Simulation summary

Compound	Space group	System	Method	Remark	¹⁷⁷Hf isotropic hyperfine parameter a_iso [MHz]	¹⁷⁷Hf anisotropic hyperfine parameter b (A∥ = a + 2b) [MHz]
monoclinic HfO2	P21/c	F on O's site next to S on O's site, charge 0, spin 1/2, on the O site with 3 Hf at a mean 2.08 Å and the O site with 3 Hf at a mean 2.08 Å, about C1 symmetry, nucleus: Hf with 7 O at 2.04 to 2.27 Å, 5.61 Å from the atom with the most spin	hybrid DFT (HSE06)	hardly checked against measurements for such a metal; this charge is never the stable one; the orbital term is left out, and may be large; the isotropic part lacks core polarization	10.0	-0.27